Crystal; Space group; Theory; Remark; Electron band mass [m0]
zirconium tungstate (ZrW2O8); C2/m, #12; rSCAN; -; 0.83
RaCa2As2; P-3m1; DFT-PBEsol; -; 0.55
potassium lead tin selenide K2PbSn2Se4; C2/m, #12; r²SCAN+rVV10; -; 0.29
Ba2AuN; R3m; HISS; -; 0.35
ordered Ba0.5Sr0.5TiO3; P4mm, #99; DFT-PBEsol; -; 0.57
Sb6STe8; Cm, #8; DFT (LDA); -; 0.18
SrPb3Ba2B2N6; I4mm; DFT-PBEsol; doubtful: the gap is so narrow that the bands may be inverted; 0.26
Si8P7N; Cm, #8; DFT (r2SCAN); -; 0.66
ZnCd5SnO8; Immm; DFT (r2SCAN); -; 0.19
RaSr2S3; P-3m1; HISS; -; 0.43
ordered In0.8Ga0.2P; I-4m2, #119; vdW-DF2; -; 0.04
ordered Hf0.5Zr0.5SSe; Pm, #6; r²SCAN+D3(BJ); doubtful; 0.62